Computed values

DFT (PBEsol) gives Ge5Se4Te [C2/m] (at 0.5 GPa) a cell volume per atom of 22.2 Å³/atom. MACE-MPA-0 (machine-learned potential) predicts that Cu2HfSc [P4/mmm, tetragonal] (+1% strain applied along the [100] axis) has a cell volume per atom of 17.2 Å³/atom.